crystal; space group; functional; result
Mg2Pt2Zn; Immm; r2SCAN; "mean Mg Bader volume 6.0 Å^3; mean Pt Bader volume 29.2 Å^3; mean Zn Bader volume 14.7 Å^3"
1T-VSe2; P-3m1; r2SCAN+rVV10; "mean V Bader volume 9.7 Å^3; mean Se Bader volume 26.0 Å^3"
Sr3AgGa3; C2/m; r2SCAN; "mean Sr Bader volume 22.3 Å^3; mean Ag Bader volume 29.7 Å^3; mean Ga Bader volume 34.6 Å^3"
ZnCoGeO4; P4122; r2SCAN+U; "mean Zn Bader volume 8.6 Å^3; mean Co Bader volume 11.3 Å^3; mean Ge Bader volume 6.1 Å^3; mean O Bader volume 11.8 Å^3"
C13H12ClNO3S; P-1; r2SCAN+rVV10; "mean C Bader volume 10.6 Å^3; mean H Bader volume 6.5 Å^3; mean O Bader volume 16.6 Å^3; mean N Bader volume 13.9 Å^3; mean S Bader volume 5.6 Å^3; mean Cl Bader volume 30.6 Å^3"
Er3Ir4Ge13; Pm-3n; r2SCAN; "mean Er Bader volume 15.1 Å^3; mean Ir Bader volume 20.6 Å^3; mean Ge Bader volume 17.7 Å^3"
SrScAu2; Fm-3m; r2SCAN; "mean Sr Bader volume 16.7 Å^3; mean Sc Bader volume 13.3 Å^3; mean Au Bader volume 31.2 Å^3"
TlNiSO4; P21/m; r2SCAN+U; "mean Tl Bader volume 32.2 Å^3; mean Ni Bader volume 11.5 Å^3; mean S Bader volume 3.5 Å^3; mean O Bader volume 15.4 Å^3"
Cd3BeO4; Pmn21; r2SCAN; "mean Cd Bader volume 16.4 Å^3; mean Be Bader volume 1.4 Å^3; mean O Bader volume 13.7 Å^3"
Zr6Co23; Fm-3m; r2SCAN; "mean Zr Bader volume 14.8 Å^3; mean Co Bader volume 12.6 Å^3"
Tl2GaCrO6; C2/m; r2SCAN; "mean Tl Bader volume 15.3 Å^3; mean Ga Bader volume 6.9 Å^3; mean Cr Bader volume 7.5 Å^3; mean O Bader volume 11.1 Å^3"
POF; Pna21; r2SCAN+rVV10; "mean P Bader volume 14.9 Å^3; mean O Bader volume 15.6 Å^3; mean F Bader volume 15.8 Å^3"
Ti6VIn; R-3m; r2SCAN; "mean Ti Bader volume 15.5 Å^3; mean V Bader volume 21.4 Å^3; mean In Bader volume 28.1 Å^3"
LaY3Ru; Cm; r2SCAN; "mean La Bader volume 31.0 Å^3; mean Y Bader volume 26.6 Å^3; mean Ru Bader volume 36.3 Å^3"
CsPb(CO3)2; C2/c; r2SCAN; "mean Cs Bader volume 34.0 Å^3; mean Pb Bader volume 19.9 Å^3; mean C Bader volume 3.4 Å^3; mean O Bader volume 16.6 Å^3"
CrAuAl2; P4/mmm; r2SCAN; "mean Cr Bader volume 13.2 Å^3; mean Au Bader volume 26.8 Å^3; mean Al Bader volume 10.1 Å^3"
HfZr3Sn2; P-4m2; r2SCAN; "mean Hf Bader volume 19.9 Å^3; mean Zr Bader volume 18.1 Å^3; mean Sn Bader volume 31.5 Å^3"
SrPd2Zn5; Immm; r2SCAN; "mean Sr Bader volume 19.2 Å^3; mean Pd Bader volume 22.1 Å^3; mean Zn Bader volume 16.7 Å^3"
InGaF6; P-31c; r2SCAN; "mean In Bader volume 11.1 Å^3; mean Ga Bader volume 6.4 Å^3; mean F Bader volume 13.8 Å^3"
Na2LaScTe4; P2/m; r2SCAN+rVV10; "mean Na Bader volume 10.2 Å^3; mean La Bader volume 22.9 Å^3; mean Sc Bader volume 12.4 Å^3; mean Te Bader volume 48.9 Å^3"
ZnGa6Al12; R-3; r2SCAN; "mean Zn Bader volume 17.9 Å^3; mean Ga Bader volume 20.6 Å^3; mean Al Bader volume 15.7 Å^3"
AuS2Cl2; P-1; r2SCAN+rVV10; "mean Au Bader volume 20.5 Å^3; mean S Bader volume 23.9 Å^3; mean Cl Bader volume 28.7 Å^3"
Y2AgIn2; C2/m; r2SCAN; "mean Y Bader volume 18.4 Å^3; mean Ag Bader volume 26.6 Å^3; mean In Bader volume 32.2 Å^3"
hafnium trichloride; P63/mcm; r2SCAN+rVV10; "mean Hf Bader volume 12.7 Å^3; mean Cl Bader volume 29.8 Å^3"